DFT results

We ran r²SCAN on triclinic VRu2Ir (P1, #1) and found that its ωp is 4.25 eV, its vF,rms is 3.94 ×10⁵ m/s, its electrical resistivity times electron MFP is 11.9 ×10⁻¹⁶ Ω m², its lowest plasma frequency ωp is 3.73 eV, its highest plasma frequency ωp in any direction is 4.69 eV and its ρ × λ (best axis) is 10.7 ×10⁻¹⁶ Ω m².